Formula	Space group	Case	Theory	Remark	Diffusion activation energy at constant vacancy concentration [eV]
cubic ruthenium monosilicide	Pm-3m, No. 221	Ir diffusion via vacancies, substituting for Si, as a complex with a vacant Si site	optB86b-vdW on r2SCAN geometries	the same calculation in r2SCAN missed its lab check; an upper bound	1.52